Simulation summary

[RPBE on r²SCAN geometries] nickel disilicide (NiSi2) in Fm-3m, Na substitutional on Si (NaSi), rich limits set by the pure elements or spontaneous vacancies, ignoring other compounds (remark: not checked against measurements): solution energy (Ni-rich, Na from bulk Na) = 0.80 eV, solution energy (Si-rich, Na from bulk Na) = 1.27 eV
[optB88-vdW//rev-vdW-DF2] the reaction CH3OH* → CH3O* + H* on Rh(211) precovered with 2.8 CH2CHCH2 per nm², 1.07 nm² cell (remark: not checked against measurements): reaction energy (each species adsorbed separately) = -0.23 eV